{"compound": "amorphous In-Ga-Zn oxide (In:Ga:Zn = 1:3:6)", "system": "O atom (bonded to 1 In, 1 Ga and 1 Zn; 3.88 Å from the defect) at an O vacancy (charge +2; the missing O was bonded to 2 In, 1 Ga and 1 Zn; nearest metals In at 2.0 Å, Zn at 2.2 Å, Ga at 2.3 Å, In at 2.7 Å and Zn at 3.3 Å)", "method": "r2SCAN meta-GGA", "remark": "not checked against measurements; a learned potential made the glass; includes a lasting rearrangement of the glass; without the cell's charged background, about 0.2 eV higher per unit of positive charge; with the core hole its sign may differ", "initial-state chemical shift of the O 1s binding energy from its mean in the defect-free film [eV]": -0.16, "O 1s binding energy shift in the initial-state approximation, relative to the same atom without the defect [eV]": 0.14}
{"compound": "amorphous In-Ga-Zn oxide (In:Ga:Zn = 2:1:3)", "system": "Zn atom (neighbours O at 1.88 and 1.96 Å; H at 1.59 Å; nearest metal Zn at 2.66 Å; 1.59 Å from the defect) at an O vacancy holding two H (charge +2; as one H on metal and a hydroxyl; the missing O was bonded to 1 In and 2 Zn; nearest metals Zn at 1.9 Å, In at 2.2 Å, Zn at 2.4 Å, In at 3.1 Å and Zn at 3.6 Å)", "method": "LAK ΔSCF on r2SCAN geometries", "remark": "not checked against measurements; a learned potential made the glass; without the cell's charged background, about 0.2 eV higher per unit of positive charge", "ΔEB(Zn 2p) with respect to the pristine-film Zn average [eV]": 1.25}
{"compound": "reaction 3 Ir(C2H4)2Cp(g) + 5 SiH3N(CH3)2(g) → Ir3Si5(s) + 3 CpH(g) + 17/2 C2H4(g) + 5 HCN(g) + 27/2 H2(g)", "method": "ωB97M(2) with measured sublimation enthalpies and rev-vdW-DF2's formation energy of the solid", "remark": "the same calculation in ωB97M-V missed its lab check", "reaction enthalpy at 298 K [eV]": 8.25}
{"compound": "3C-SiC (F-43m) at a substitutional P doping level of 7.6×10²⁰/cm³ (1.56% of C sites)", "system": "periodic neutral impurities, r2SCAN lattice of the undoped host", "method": "r2SCAN meta-GGA", "remark": "the same calculation in HSE06 missed its lab check", "change in the electron optical mass on including SOC (rigid bands of the undoped host filled with as many electrons) [%]": 0.0}
{"compound": "SiI2N(C(CH3)(NCH3))(CH3) adsorbed on Ni/Si-terminated NiSi(010) (axes b < a < c)", "method": "rev-vdW-DF2", "C–C bond distance in the adsorbate [Å]": 1.52, "length of the N–Si bond in the adsorbed state [Å]": 1.80, "maximum Si-I bond length within the adsorbate [Å]": 2.82}
{"compound": "bixbyite indium oxide", "system": "(Ti_{In}–V_{In}) defect complex, charge -1, spin 1/2, on the In site with 6 O at a mean 2.18 Å and the In site with 6 O at a mean 2.19 Å, about C1 symmetry, nucleus: In with 6 O at 2.10 to 2.27 Å, 2.27 Å from the atom with the most spin", "method": "DD-PBE0 on HSE06 geometries", "remark": "this charge is never the stable one; the isotropic part lacks core polarization", "¹¹⁵In isotropic hyperfine constant [MHz]": -118, "¹¹⁵In dipolar hyperfine coupling T (A∥ = A_iso + 2T) [MHz]": -1.30}
{"compound": "AlC3Ta4", "space_group": "P6_3/mmc, no. 194", "system": "r2SCAN lattice parameters and atomic positions", "method": "HSE06 hybrid DFT", "Sharvin conductance per unit area through the (0001) plane [×10¹⁵ S/m²]": 0.353, "Sharvin conductance per unit area through the (10-10) plane [×10¹⁵ S/m²]": 0.439, "Sharvin conductance per unit area through the (11-20) plane [×10¹⁵ S/m²]": 0.446, "Sharvin conductance per unit area through the (10-11) plane [×10¹⁵ S/m²]": 0.439}
{"compound": "calcium monosilicide", "space_group": "Cmcm, no. 63", "system": "exchange of a host Si atom with a neighboring Si vacancy, jump distance 3.9 Å, fractional displacement (0, 0, -1)", "method": "r2SCAN + a wind-force scattering model", "remark": "this method missed its lab check", "electron-wind parameter K = ρZ_wind for I ∥ jump vector, counted negative when the wind drives the atom along the electron flow [μΩ-cm]": -412}